crystal; space group; case; method; result
Ga5NP4; R3m; -; GFN1-xTB (tight binding); "Hill shear modulus 37.03 GPa; Hill Young's modulus EH 94.61 GPa; elastic stiffness coefficient c11 126.0 GPa; elastic stiffness coefficient c12 50.49 GPa; elastic stiffness coefficient c13 36.62 GPa; elastic stiffness coefficient c33 138.5 GPa"
Ga2NP; P3m1; +3% equibiaxial strain in (0001), other strain components zero; revPBE; D(EF) 0.088 states/eV per atom